Simulation summary

Crystal	Symmetry	System	Functional	Mean atomic volume [Å³ per atom]
AgBSi	P63/mmc, hexagonal	under 5 GPa	optB86b-vdW	13.5